Q: What does rev-vdW-DF2 give for Al(CH3)2Cl adsorbed on Al-terminated θ-CuAl2(001) (remark: this method missed its lab check)?
A: The adsorption energy (negative if bound) is -1.33 eV and the formation energy (against Al(s), CH4(g), HCl(g) and H2(g)) is -1.18 eV.

Task: estimate the r2SCAN+rVV10 with HSE06 band edges + a hydrogenic model with r2SCAN's band mass result for Mg(i) in wurtzite cadmium(II) selenide (remark: a lower state may be missing; spin-orbit coupling matters here, and is left out).
Answer: transition level above valence band (+2/+1) 1.52 eV, transition level below conduction band (+2/+1) 0.07 eV, transition level above valence band (+1/0) 1.57 eV and transition level below conduction band (+1/0) 0.02 eV

Task: estimate the r2SCAN+rVV10//rev-vdW-DF2 result for the dissociation of CH2CHCH2* into CH2CHCH* and H* on the Si-terminated CoSi2(111) surface precovered with 16.1 Si atoms/nm² (supercell area of 1.12 nm²) (remark: the same calculation in rev-vdW-DF2 missed its lab check on clean surfaces' barriers).
Answer: activation barrier from the adsorbed reactant 1.60 eV and reverse activation barrier from the separately adsorbed products 1.42 eV

Task: estimate the transition-state theory on optB88-vdW//r2SCAN+rVV10 (no better than guessing on published processes) result for the initial uptake of RuO4 after the inhibitor 1,2,4-triazole (100 Pa; a layer with a one-molecule gap in each cell wherever it stays) on bare TiN(100) versus amorphous SiO2 with 4.1 OH per nm² (precursor at 10 Pa) (remark: r2SCAN+rVV10 missed its lab check on sticking probabilities; first steps on ideal surfaces, not a film's selectivity; one patch of a glass that a learned potential made; the limits are for a further step that takes 1 s or no time; the slab has a lower form; this approach missed its lab check on selectivity; uptake on TiN(100) may be too high).
Answer: lower limit of log10 of the uptake rate on TiN(100) over that on SiO2 (150 °C) 10.1, lower limit of log10 of the uptake rate on TiN(100) over that on SiO2 (250 °C) 9.0, upper limit of log10 of the uptake rate on TiN(100) over that on SiO2 (150 °C) 22.2 and upper limit of log10 of the uptake rate on TiN(100) over that on SiO2 (250 °C) 21.1

Task: estimate the PBEsol + Landauer transport result for the fcc Ir(111) / C40 NbSi2(0001) junction (listed from the bottom up, matched at 3:1 surface cells, strained by up to 0.9%, close-packed rows parallel) (remark: the same calculation in r2SCAN missed its lab check on sharp joins of pure metals; an idealized interface).
Answer: specific resistance 2.22 fΩ m², mean electron reflection probability (incident from the lower Ir) 86.4 %, mean electron reflection probability (incident from the upper NbSi2) 28.3 % and Landauer conductance per area 0.2578 ×10¹⁵ S/m²

Q: What does r²SCAN give for an Ru atom inserted into amorphous HfSiO4 (charge: 0, configurational average over supercells) (remark: a learned potential made the glass)?
A: The Bader charge of Ru (at the start of migration) is 0.29 e, the net spin moment (at the start of migration) is 1.3 μB, the distance from Ru to its nearest atom (at the start of migration) is 2.08 Å and the strain energy of the glass (at the start of migration) is 1.55 eV.

Task: estimate the LDA on r2SCAN+rVV10 geometries result for a free-standing (100) slab of nonpolar orthorhombic (Pbcn) HfO2 with 6 cation layers (Miller indices referred to a 4.9 × 5.7 × 5.2 Å cell, 1 H2O adsorbed per 30 Å² surface cell on each side) (remark: the same calculation in r2SCAN+rVV10 missed its lab check).
Answer: surface energy (mean of both faces, relative to the crystal and free H2O at 0 K) 0.84 J/m² and energy change from the bare film (per H2O taken up, negative if favorable) -2.379 eV

Task: estimate the HSE06-D3(BJ)//r2SCAN+rVV10 result for the etch step (*Si)(*SiH)2SiBr + HF(g) → (*Si)(*SiH)SiBrF + *SiH2 (HF breaking the Si-Si chain bond) on (110) surface of silicon with every outermost atom terminated by a single hydrogen atom (cell area 1.25 nm²) (remark: not checked against measurements).
Answer: adsorption energy before reaction (negative if bound) -0.22 eV, reaction energy (from the separated reactants to the product) 0.49 eV and reaction energy (from the separated reactants to the product, at the best site found) 0.45 eV

Task: estimate the HSE06 result for the oxygen vacancy near the interface between Al2O3 and As-terminated In0.5Ga0.5As(001) (5.2 Å into the amorphous Al2O3 from interface 1, the upper As-terminated (001) face of In0.5Ga0.5As against Al2O3, at a site bonded to 3 Al) (remark: one site in one model).
Answer: net spin moment (charge state +1) 1 μB, shortest distance across the vacancy, Al-Al (charge state +1) 2.78 Å and largest Hirshfeld spin of one atom, on Al (charge state +1) 0.33 μB

Q: What does rev-vdW-DF2 give for O adsorbed on Ni/Si-terminated NiSi(111) (axes b < a < c, 1.3 O atoms/nm², most stable site) (remark: this method missed its lab check on pure metals)?
A: The adsorption energy (O taken from gaseous H2O minus H2, negative if exothermic) is -1.33 eV.

Q: What does transition-state theory on r2SCAN+rVV10 give for the reaction Zr(NMe2)4 → C8H23N4Zr* + H* (by C-H scission; Zr(NMe2)4 = tetrakis(dimethylamido)zirconium) on Co (0001), bare (0.84 nm² surface unit cell, gas-phase pressure of 10 Pa) (remark: this method missed its lab check on sticking probabilities; assumes that the H is carried off; crowded by its periodic images; with estimated vibrations)?
A: The log10 of the net rate per site in s⁻¹, ignoring competing reactions (150 °C) is 4.2, the log10 of the net rate per site in s⁻¹, ignoring competing reactions (250 °C) is 4.1, the log10 of the net rate per site in s⁻¹, ignoring competing reactions (350 °C) is 4.1 and the log10 of the net rate per site in s⁻¹, ignoring competing reactions (450 °C) is 4.1.

Task: estimate the transition-state theory on optB88-vdW//r2SCAN+rVV10 (no better than guessing on published processes) result for the initial uptake of MoCl5 after the inhibitor aniline (100 Pa; a full layer wherever it stays) on bare Mo(110) versus α-cristobalite SiO2(101) with 4.9 NH2 per nm² (precursor partial pressure 10 Pa) (remark: r2SCAN+rVV10 missed its lab check on sticking probabilities; first steps on ideal surfaces, not a film's selectivity; the limits are for a further step that takes 1 s or no time; the slab has a lower form; this approach missed its lab check on selectivity).
Answer: lower limit of log10 of the uptake rate on Mo(110) over that on aminated cristobalite (400 °C) -1.4 and upper limit of log10 of the uptake rate on Mo(110) over that on aminated cristobalite (400 °C) 0.0